Simulation summary

Formula  Space group  Case  Theory  Remark  Result
CdAlSbSe  R3m, no. 160  (11-20) surface plane, t_film = 6.5 Å  r2SCAN+D4  -  surface energy 0.59 J/m2
Pt2Ga2Al  P-3m1  (0001) surface, 10.3 Å film  r2SCAN+SOC  -  work function 4.45 eV
Ca2PtGe2  C2/m  neutral Ge-on-Pt antisite, 30-atom cell  BEEF-vdW  -  density of states within about 0.4 eV of the Fermi level 0.384 states/eV per atom
Au2SnBi  -  (001) film, about 8 Å thick ({10-10} on the underlying hexagonal axes), with Sb for the outermost Bi  r²SCAN  -  density of states within about 0.2 eV of the Fermi level 0.367 states/eV per atom
CoSb2O3Br2  -  Pb on the Sb site (PbSb) in a sheet, with 12.5% lead  r²SCAN  not the ground state  net spin moment of the cell 13 μB; largest spin moment on one atom 2.643 μB
Mg2RuCoSb2  C2/c, no. 15  neutral Mg antisite on the Co site (MgCo), supercell size: 24 atoms  HSE  doubtful: the cells may be in different spin or electronic states, so their differences needn't come from the stated change  net spin moment of the cell 3.211 μB; largest spin moment on one atom 1.637 μB
SrCaGaSi  Amm2, no. 38  Na on the Ca site (NaCa), substitution level 1/7  r2SCAN+SOC  -  density of states within about 0.4 eV of the Fermi level 0.364 states/eV per atom
HfZrS2Se2  P2_1/m, no. 11  2D sheet, layer count 4  r2SCAN+D3(BJ)  -  ionization potential 6.20 eV
Ca2CuO3  Immm, no. 71  (100) surface plane, t_film = 6.5 Å  r²SCAN  -  density of states within about 0.2 eV of the Fermi level 0.248 states/eV per atom
Zr3NbSi4C8  Pm, no. 6  P on the C site (PC) (site 1 of 8), substitution level 1/16  r²SCAN  -  substitution energy 1.17 eV
LiBrF4  I-4, no. 82  -  r²SCAN  -  formation energy -1.69 eV/atom
HfTaS2Se2  C2/m, no. 12  -  r2SCAN+rVV10+SOC  -  volume 22.3 Å³/atom
ScSe  P63/mmc  (11-20) surface, 3.7 Å film  DFT-LDA  doubtful: it includes the strain energy of another functional's geometry  surface energy 0.81 J/m2
La2SnI2  P-3m1  sheet, 1 layer  HSE06+D3  -  cleavage energy 0.14 J/m2
Zr5TiC6  C2/m, no. 12  (100) surface plane, t_film = 20.8 Å  r²SCAN  doubtful  work function 4.02 eV
CuIrS2  P2/m  (100) surface, 5.9 Å film  GGA-PBEsol  -  ionization potential 4.34 eV
Zr4SnSe5Te5  P3m1, no. 156  As on the Te site (AsTe) (site 5 of 5), substitution level 1/15  PET-OMAD-S (machine-learned potential)  doubtful: it includes the strain energy of another functional's geometry  substitution energy 1.08 eV
LiBaGaP2  C2/m, no. 12  (001) surface plane, t_film = 8.3 Å  r²SCAN  -  electron affinity 2.13 eV
W5Cr  C2/m, no. 12  -  DFT-LDA  -  density of states within about 0.2 eV of the Fermi level 0.558 states/eV per atom
PdCu  R-3m, no. 166  -  GGA-PBEsol  -  density of states within about 0.2 eV of the Fermi level 0.479 states/eV per atom; mean Fermi velocity 6.292 10⁵ m/s
Nb4AgSnC2  P-6m2, no. 187  (11-20) surface plane, t_film = 4.8 Å  r2SCAN+D3(BJ)  -  density of states within about 0.2 eV of the Fermi level 0.644 states/eV per atom
In3Al2PAs4  Imm2, no. 44  -  HSE  -  calculated band gap 1.35 eV
cubic spinel CuRh2O4  -  Se on the O site (SeO), substitution level 1/16  r²SCAN  -  density of states within about 0.4 eV of the Fermi level 0.658 states/eV per atom; spin polarisation near the Fermi level -38.07 %; net spin moment of the cell 3.879 μB; largest spin moment on one atom 0.408 μB
Y4O3  Fmmm, no. 69  -  r²SCAN  -  density of states within about 0.4 eV of the Fermi level 0.563 states/eV per atom
ZrPtZnIn  F-43m, no. 216  (110) surface plane, t_film = 9.3 Å  r2SCAN+SOC  doubtful: it includes the strain energy of another functional's geometry  surface energy 1.05 J/m2
KGeCl3  P21/m  In substituting for Ge, 1 in 6  HSE  -  substitution energy 0.10 eV
WRh8  I4/mmm, no. 139  (100) surface plane, t_film = 8.1 Å  r2SCAN+D3(BJ)  -  density of states within about 0.2 eV of the Fermi level 1.100 states/eV per atom
Ta2W5  R-3m, no. 166  (0001) surface plane, t_film = 6.4 Å  rMS-RPBEl  doubtful: it includes the strain energy of another functional's geometry  surface energy 3.74 J/m2
CaPtP  Pmc2_1, no. 26  -  PET-OMat-S (machine-learned potential)  -  formation energy -1.12 eV/atom
InAlAsSb  Pmn2_1, no. 31  (100) surface plane, t_film = 10.8 Å  HSE12  -  electron affinity 3.59 eV
Pd3AgTe  P21/m  (010) surface, 4.7 Å film  WC  -  work function 4.44 eV
NiCuGa4  Fmmm, no. 69  -  GGA-PBEsol  -  density of states within about 0.4 eV of the Fermi level 0.424 states/eV per atom